MgCuPBr (space group No. 123) by LDA (remark: without LO-TO splitting) → ω_max(Γ) 318 1/cm
GeSSe (space group No. 156) by PBE+D3(BJ) → Voigt–Reuss–Hill shear modulus 22.39 GPa, modulus of elasticity (Hill average) 56.49 GPa, elastic tensor component C11 127.7 GPa, elastic tensor component C12 42.59 GPa, elastic tensor component C13 16.06 GPa, elastic tensor component C33 33.93 GPa
CuGaO2 (space group Cmc21), +1.6% uniaxial strain along [001] by rev-vdW-DF2 → ΔE vs. the undeformed cell 0.659 meV/atom, uniaxial stress (+ tensile, − compressive) 1.037 GPa
Ti₈C₅ (space group No. 166), +1.5% (0001) biaxial strain by r2SCAN → ε_⊥ (normal to the (0001) plane) -0.758 %
Au₈S (space group No. 216), at p = 2 GPa by r2SCAN → lattice parameter a 8.877 Å, mass density 15.27 g/cm^3, average nearest-neighbour interatomic distance 2.601 Å, minimum distance from Au to its nearest neighbors 2.217 Å, longest Au–neighbour distance in the first coordination sphere 3.197 Å, change in cell volume -1.879 %
Mo₂SeTe₃, sheet, ε_xx = +1%, other strain components zero, x ∥ shortest lattice vector by WC → calculated band-gap energy 1.1 eV
SnHfS2Se2, sheet by PBEsol (remark: doubtful) → work function 5.9 eV
NbWTiS6, sheet by PBE → density of electronic states g(E) within roughly 0.2 eV on either side of the Fermi level 0.481 states/eV per atom
La₂ScTiO₆ (space group No. 225), in the La₂ScAlO₆ lattice by r2SCAN → density of electronic states g(E) within roughly 0.2 eV on either side of the Fermi level 0.401 states/eV per atom
Mo₃ReS₇Te (space group No. 156) by r2SCAN+rVV10 → density of electronic states g(E) within roughly 0.4 eV on either side of the Fermi level 0.190 states/eV per atom
cesium hexafluoroarsenate (CsAsF₆) (space group No. 148), in the RbAsF₆ lattice by r2SCAN+rVV10+SOC → m_e* 0.87 m₀
HfTi₂VSe₈ (space group No. 3) by AM05 (remark: doubtful: it includes the strain energy of another functional's geometry) → formation energy -0.8 eV per atom
InAlSb₂ (space group No. 8), +2% [001] uniaxial strain by PBE → m_e* 0.04 m₀
HfSSe (space group No. 156) by PBE+D3(BJ) (remark: without LO-TO splitting) → ω_max(Γ) 304 1/cm
Ga2AlAs3 (space group Imm2), +1.5% biaxial strain in the (001) plane, other dimensions held by PET-OMAD-S (machine-learned potential) → ΔE vs. the undeformed cell 4.500 meV/atom, ⟨σ_∥⟩ (tension positive) 2.034 GPa
anatase-type tin dioxide (space group No. 141), +2.4% (001) biaxial strain by PBE → hole effective mass (harmonic mean over directions) 2.562 m₀
Sr₂CaZr₂O₇ (space group No. 107) by PBE+U → m_e* 0.53 m₀
germanium monoxide (GeO), sheet by PBEsol → ionization potential 5.6 eV
Li2TaNbO6 (space group R-3), -1.5% uniaxial strain along [11-20] by HSE06@PBE → calculated band-gap energy 4.7 eV
Sc2SeTe2, sheet by PBE (remark: without LO-TO splitting) → ω_max(Γ) 253 1/cm
PbSnSbBi (space group No. 160), at p = 1.5 GPa by PBE → mass density 8.691 g/cm^3, longest Bi–neighbour distance in the first coordination sphere 3.948 Å, change in cell volume -9.671 %
Sr6FeIr2O12 (space group C2/m) by PBE+U → lattice parameter a 16.80 Å, b lattice parameter 5.591 Å, c 6.948 Å, conventional unit cell angle β 113.8 °
Si₈Ge₇C (space group No. 216), ε_biax = +2% in the (001) plane, all other strains zero by LDA → density of electronic states g(E) within roughly 0.4 eV on either side of the Fermi level 0.079 states/eV per atom, ΔE vs. the undeformed cell 9.774 meV/atom, ⟨σ_∥⟩ (tension positive) 3.949 GPa
YGaN₂ (space group No. 156), at p = 3 GPa by RPBE → V/N 15 Å^3/atom